- GeS₂ [I4̄2d], rhodium dopant on a germanium site, 1/10 substitution: MS-B86bl total magnetic moment per cell 0.999 Bohr magnetons, largest on-site spin moment 0.478 Bohr magnetons
- MnCs₂Br₆(110) surface [Fm3̄m], slab thickness = 11.2 Å: PBEsol+DMFT largest persistent d-electron local moment in the paramagnet 3.442 Bohr magnetons, largest unscreened (instantaneous) d-shell local moment 3.640 Bohr magnetons
- CsNaPH [P3m1], (11-20) surface, 15.2 Å film: r²SCAN E_vac − E_VBM 2.94 eV
- ZrS₃ [P2₁/m], freestanding sheet, 1L nanosheet: HISS E_vac − E_CBM 4.59 eV